Simulation summary

a-HfO2 on a-SiO2, Hf atom (bonded to 6 O at 1.97 to 2.73 Å; 2.1 Å from the defect's centre; 4.8 Å into the amorphous HfO2 from the interface) at an O vacancy (charge +1; spin moment 1 μB; 5.5 Å into the amorphous HfO2 from the interface) in a stack; PBEsol ΔSCF on HSE06 geometries (remark: atoms' shifts narrowly missed their lab check; one small model of the interface; the mean of any spin-split line; the frozen core made Hf's shifts 21% too large in test molecules); core-level Hf 4f binding-energy shift (relative to the same atom without the defect): -0.12 eV
monoclinic hafnium dioxide, O-site As, charge +1, on the O site with 3 Hf at 2.04 to 2.14 Å, atom: Hf with 6 O at 2.08 to 2.23 Å and 1 As at 2.50 Å, 2.4 Å from the defect; HSE06 ΔSCF on r2SCAN geometries (remark: such values missed their lab check, which had only other elements; the frozen core may make Hf's shifts 10 to 20% too large); core-level Hf 4f binding-energy shift (relative to the perfect crystal): -0.33 eV